Calculated properties

Q: What does DFT-r2SCAN give for a strontium dopant on a barium site in BaAu₂In (space group R3̄m, No. 166) (on 1 of 8 sublattice sites)?
A: The substitution energy is 0.10 eV.

Task: estimate the DFT-PBEsol result for a (001) surface slab of Li₂CuSn₂ (ca. 10 Å thick, outermost lithium exchanged for indium).
Answer: work function 4.31 eV

Task: estimate the DFT-r2SCAN result for the (10-10) surface of Ca2Ag (space group P-62m) (21.2 Å film).
Answer: surface energy 0.57 J/m2

Q: What does DFT-r2SCAN give for an arsenic dopant on a sulfur site (next to 4 Zn) in HgZn₂S₂Se (space group R3m, No. 160) (on 1 of 8 sublattice sites)?
A: The lattice constant a is 3.949 Å, the lattice constant c is 30.30 Å, the mean distance from the doped site to its 4 nearest neighbours is 2.380 Å and the change in volume per atom is 0.809 %.

Q: What does DFT-r2SCAN give for a neutral zirconium antisite on the yttrium site in Y₂Zr₂N₃ (space group P1̄, No. 2) (35-atom host supercell)?
A: The density of states within about 0.4 eV of the Fermi level is 0.359 states/eV per atom.

Q: What does r2SCAN+D3(BJ) give for TiSn₃S₆Te₂ (space group P3m1, No. 156) (remark: doubtful)?
A: The density of states within about 0.4 eV of the Fermi level is 0.257 states/eV per atom.

Task: estimate the DFT-r2SCAN result for Sr₂CaSe₃ (space group Cmcm, No. 63).
Answer: energy of formation -2.21 eV/atom

Task: estimate the DFT-r2SCAN result for a germanium dopant on a gallium site in Ti₂Ni₄CdGa (space group P4/mmm, No. 123) (on 1 of 4 sublattice sites).
Answer: density of states within about 0.4 eV of the Fermi level 0.974 states/eV per atom

Task: estimate the DFT-PBEsol result for a neutral missing scandium atom in Sc₄PS₄ (space group I4/m, No. 87) (pure-element reservoirs, 36-atom supercell).
Answer: defect formation energy 4.14 eV

Q: What does DFT-HSE06 give for a (110)-oriented GaGe₂Bi surface (space group I4̄2d, No. 122) (t_film = 10.6 Å) (remark: doubtful: it includes the strain energy of another functional's geometry)?
A: The surface energy is 0.65 J/m2.

Q: What does DFT-PBEsol give for a (110)-oriented La₃Cu surface (space group P4/mmm, No. 123) (t_film = 5.1 Å)?
A: The work function is 2.94 eV.

Q: What does MACE-MPA-0 (machine-learned potential) give for Cs₂N₃Br (space group P4/mbm, No. 127)?
A: The bulk modulus is 13 GPa.

Q: What does sX-LDA give for a (100)-oriented Na₂CdSnS₄ surface (space group I4̄, No. 82) (t_film = 9.7 Å)?
A: The electron affinity is 3.78 eV.

Task: estimate the DFT-r2SCAN result for L12 VPd₃.
Answer: lattice constant a 3.877 Å

Task: estimate the DFT-HSE06 result for a nitrogen dopant on a selenium site in PbSe₂ (space group I4/mcm, No. 140) (on 1 of 16 sublattice sites).
Answer: calculated widest gap near the Fermi level 0.205 eV and calculated gap between filled and empty levels 0.000 eV

Q: What does DFT-r2SCAN give for a (001)-oriented Sc₃Se₂S surface (space group Immm, No. 71) (t_film = 17.1 Å)?
A: The surface energy is 0.75 J/m2.

Q: What does DFT-r2SCAN give for Ti6IrCu (space group Pm-3)?
A: The volume is 15.6 Å³/atom.

Q: What does r2SCAN+SOC give for an ultrathin sheet of HfZrS₂Te₂ (space group C2/m, No. 12) (thickness of 3 layers)?
A: The calculated band gap is 0.00 eV.

Task: estimate the DFT (LDA) result for Hf₃Rh₂Al₃ (space group P6̄2m, No. 189).
Answer: density of states within about 0.4 eV of the Fermi level 0.512 states/eV per atom

Task: estimate the DFT-PBEsol result for a (100)-oriented ZrMnPt₂ surface (space group I4̄m2, No. 119) (t_film = 5.9 Å).
Answer: net moment 0.93 μB/atom

Q: What does mTASK give for a gallium dopant on a cadmium site (next to 1 S and 3 Se) in MgCd₅S₂Se₄ (space group R3, No. 146) (on 1 of 10 sublattice sites)?
A: The calculated widest gap near the Fermi level is 2.589 eV and the calculated gap between filled and empty levels is 0.000 eV.

Q: What does DFT (LDA) give for a (100)-oriented FrK₂NbO₄ surface (space group I4̄2m, No. 121) (t_film = 16.2 Å)?
A: The electron affinity is 2.69 eV.

Q: What does DFT-PBEsol give for a (0001) surface slab of Co₂Se₃ (ca. 10 Å thick, outermost cobalt exchanged for iron) (remark: doubtful: the cells may differ in a second way, such as a distortion that only some of them made, so their differences needn't come from the stated change)?
A: The mean distance to the nearest neighbour is 2.333 Å, the height between the outermost atoms is 7.650 Å and the distance from a replaced site to the nearest atom of the rest of the film is 2.349 Å.

Q: What does DFT-r2SCAN give for a neutral As vacancy in LaRhNiSnAs (space group P4/nmm) (30-atom cell)?
A: The mean outward shift of the defect site's first shell of neighbours is -0.588 Å and the largest shift of a host atom is 1.485 Å.